Calculated properties

Compound & Symmetry & System & Method & Basal-plane resistivity due to electron-phonon scattering at 300 K [μΩ cm] & c-axis resistivity due to electron-phonon scattering at 300 K [μΩ cm] & λ$_{ep}$ & Electronic mean free path ℓ at 300 K [nm] \\
\hline
C$_2$TaZr & P4/mmm & superlattice, 1/1 stacking & DFT-r2SCAN & 22.79 & 16.73 & 0.701 & 5.442 \\